DFT results

At the PET-MAD-S 1.6 (machine-learned potential) level, tetragonal PtRh (P4/nmm) shows a volume of 14.6 Å³ per atom. At the LDA level, C substituting for S (4-fold site) in V3S4 (P63/m) (1 in 16) (remark: doubtful: it includes the strain energy of another functional's geometry) shows a substitution energy of 3.88 eV. According to vdW-DF2, tetragonal Al₄CuRh₅ (P4/mmm) has a density of states within about 0.4 eV of the Fermi level of 0.366 states/eV per atom. According to r²SCAN, a substitutional Fe impurity at the Co site (Fe_Co) in alpha-CoC₄N₆ (1 in 4) (remark: doubtful: the cells may be in different spin or electronic states, so their differences needn't come from the stated change) has a net spin moment of the cell of 5.002 μB and a largest spin moment on one atom of 1.749 μB. According to GGA-PBEsol, a free-standing 2D crystal of Ta₂NiS₆ has a work function of 5.61 eV. At the r²SCAN level, a substitutional Zr impurity at the Sc site (Zr_Sc) (next to 1 Co and 7 Ir) in trigonal CoIr₂Sc₃ (P3̄m1) (5.56% Zr) (remark: doubtful: the average over energy may be far from the value at the Fermi level itself, and can even change the other way) shows a spin polarisation near the Fermi level of 23.25 %. At the GW (G₀W₀@PBE) level, monoclinic Sn₃ZrS₇Se (Pm) shows a calculated smallest direct gap of 1.611 eV. At the r²SCAN level, a (110)-cut slab of Pd₂Ba₃Ge₄ (about 8 Å thick (on the ordered crystal's own axes), with Pt for the outermost Pd) shows a density of states within about 0.2 eV of the Fermi level of 0.599 states/eV per atom. At the r²SCAN level, the (112̄0) facet of rhombohedral Au₃Pt (R3̄m) (5.7 Å film) shows a work function of 4.99 eV. According to rVV10, orthorhombic WSTe (Pmma) has a volume of 22.6 Å³ per atom. According to LDA, a substitutional Pb impurity at the In site (Pb_In) (site 2 of 5) in trigonal AlIn₅As₄Sb₂ (P3m1) (1 in 15) (remark: doubtful: it includes the strain energy of another functional's geometry) has a substitution energy of 1.02 eV. According to r2SCAN+rVV10, the (100) facet of orthorhombic TiNb₂HfO₈ (Imm2) (10.1 Å film) has a density of states within about 0.2 eV of the Fermi level of 0.433 states/eV per atom.